crystal & symmetry & case & method & remark & result \\
\hline
SrGa$_{4}$O$_{7}$ & C2/c, monoclinic & temperature: 300 & PBEsol & - & c-axis lattice thermal conductivity at 300 K (BTE, PBEsol) 4.91 W/m·K \\
RuIr$_{2}$ & P-3m1, trigonal & (01-11)-oriented surface & r2SCAN & - & surface energy 2.60 J/m2 \\
Rb$_{2}$Na$_{3}$InO$_{4}$ & Pnnm, orthorhombic & - & BSE on r²SCAN & - & O K-edge linear dichroism 1.86 Mb; BSE core-exciton binding energy of the first O K-edge peak 1.1 eV \\
NiCr2S4 & C2/m & - & Boltzmann equation in r²SCAN & without scattering by spins & max/min LTC anisotropy at 300 K (DFT-r2SCAN + BTE) 1.73; smallest principal value of the lattice thermal conductivity tensor at 300 K from the Boltzmann transport equation with r²SCAN 4.59 W/m·K; avg. lattice thermal conductivity (LTC) at 300 K with the r2SCAN meta-GGA 6.35 W/m·K \\
RuAs$_{4}$ & C2/m, monoclinic & - & r2SCAN & - & bulk elastic modulus 118 GPa \\
HfZrIr$_{2}$ & Cmcm, orthorhombic & - & r2SCAN & - & formation energy per atom -1.04 eV per atom \\
stannite-type CuZn$_{2}$InS$_{4}$ & - & temperature: 300, mass of: S, mass: 30.0 & Boltzmann equation in r²SCAN, with S's mass set to 30 & - & relative coherence contribution to the lattice thermal conductivity at 300 K (BTE, r2SCAN, one element's mass changed) 1.26 %; four-phonon contribution to the total scattering rate of heat-carrying phonons at 300 K with one element's mass modified (BTE, r2SCAN) 17.4 %; Λ$_{50}$ at 300 K (phonon BTE, r2SCAN, mass of one element changed) 226.5 nm; κ$_{ph}$,a (300 K, r2SCAN BTE, modified mass for one atomic species) 13.67 W/m·K; b-direction κ$_{ph}$ at 300 K from the Peierls–Boltzmann equation at the r²SCAN level, with one element assigned a different atomic mass 13.67 W/m·K; lattice thermal conductivity along the c axis at 300 K (BTE, r2SCAN, one element's mass modified) 13.60 W/m·K \\
InGa3N4 & Cm & - & r²SCANh, of the electrons alone, at long wavelengths & - & double refraction 0.046; optical refractive index 2.373 \\
HfZr$_{3}$O$_{8}$ & I-42m, tetragonal & - & r2SCAN & - & calculated density 7.14 g/cm³; energy relative to competing phases 32 meV atom⁻¹; cohesion energy 7.57 eV per atom \\
Ca$_{4}$Rh$_{3}$C$_{5}$ & C2/m, monoclinic & - & r2SCAN & - & calculated density 4.33 g/cm³; energy relative to competing phases 39 meV atom⁻¹; cohesion energy 5.51 eV per atom; density of states at the Fermi level 0.29 per eV per atom \\
Hf$_{2}$AlC MAX phase & - & - & r2SCAN & - & r2SCAN electron-phonon resistivity at 300 K in the lowest-resistivity direction 11.85 μΩ cm \\
HfZr$_{3}$N$_{2}$ & P-3m1, trigonal & - & r2SCAN & the magnetic order is undecided & magnetic moment per atom 0.13 μB per atom \\
Hg3ZnTe4 & I-42m & - & HSE06 & - & theoretical minimum vertical gap between the valence and conduction bands 0.47 eV \\
wurtzite-derived Zn$_{3}$MoN$_{4}$ & - & - & HSE06 & - & theoretical energy gap 3.30 eV \\
AgMg2AlTe4 & I-42m & - & r2SCAN & - & ε$_{elec}$ from r2SCAN 6.04 \\
Ti4Al2CN & P-3m1 & - & r2SCAN & - & ρ(300 K) for 8 nm × 8 nm wire (r2SCAN, SOC-corrected where applicable) 43.5 μΩ cm; electron transport relaxation time τ$_{tr}$ at 300 K (Drude model, r2SCAN, incl. any SOC correction) 14.0 fs; phonon-limited electrical resistivity at 77 K from the Ziman formula 1.86 μΩ cm; ħω_p (r2SCAN, incl. any SOC correction) 3.34 eV; (1/ρ)(dρ/dT) of the phonon-limited resistivity at 300 K in r2SCAN with any SOC correction 0.445 % per K; ρ$_{max}$/ρ$_{min}$ over directions (r2SCAN, SOC-corrected where applicable) 1.88 \\
Cd$_{2}$GeS$_{4}$ & I-42m, tetragonal & - & HSE06 & - & theoretical minimum vertical gap between the valence and conduction bands 3.27 eV \\
HfMoN$_{2}$ & Pnma, orthorhombic & - & Boltzmann equation in r²SCAN & without scattering by electrons; metallic, and in good metals electrons carry most of the heat; the lattice part leaves out scattering by electrons, so may be too high & maximum-to-minimum directional phonon thermal conductivity ratio at 300 K from the r²SCAN functional 2.31; r2SCAN phonon thermal conductivity κ$_{ph}$ in the direction of poorest heat conduction at 300 K 9.58 W/m·K; BTE-calculated mean phonon thermal conductivity κ$_{ph}$ at 300 K using the r²SCAN functional 13.83 W/m·K \\
Sr$_{2}$CaSbO$_{6}$ & P2$_{1}$/c, monoclinic & - & r2SCAN & - & volume 14.3 A^3/atom \\
Sc$_{3}$Ni$_{4}$Si$_{4}$ & Immm, orthorhombic & - & r2SCAN & - & calculated density 5.16 g/cm³; energy relative to competing phases -1 meV atom⁻¹; cohesion energy 5.35 eV per atom; density of states at the Fermi level 0.43 per eV per atom \\
LaN2 & C2/c & - & r2SCAN & - & bulk elastic modulus 107 GPa \\
CuCrO$_{2}$ & R-3m, rhombohedral & temperature: 300, grain: 20, mass of: O, mass: 27.0 & Boltzmann equation in r²SCAN+U, with O's mass set to 27 & without scattering by spins & r2SCAN+U Boltzmann-transport lattice thermal conductivity κ$_{lat}$ at 300 K, averaged over x, y and z, with the mass of one element artificially changed 54.83 W/m·K; maximum directional κ$_{lat}$ at T = 300 K from the phonon BTE with r²SCAN+U force constants and an artificial mass for one element 58.41 W/m·K; r2SCAN+U BTE phonon thermal conductivity κ$_{ph}$ in the direction of poorest heat conduction at 300 K, with one element's atomic mass changed 53.03 W/m·K; ratio of κ$_{ph}$ in the most conductive direction to that in the least conductive at 300 K with one element assigned a different mass (BTE, r2SCAN with Hubbard U) 1.10; average isotopically pure lattice thermal conductivity at 300 K (BTE, r2SCAN+U, atomic mass of one element modified) 56.23 W/m·K; a-axis phonon thermal conductivity κ$_{ph}$ at T = 300 K (Boltzmann transport, r2SCAN with Hubbard U, one element's mass artificially changed) 53.03 W/m·K \\
ZnSb$_{4}$O$_{9}$ & P2/c, monoclinic & - & r2SCAN & - & largest eigenvalue of κ$_{lat}$ (r2SCAN, phonon BTE, T = 300 K) 4.49 W/m·K \\
YSiH & Cmcm & (131) surface & r2SCAN & - & surface energy 1.12 J/m2 \\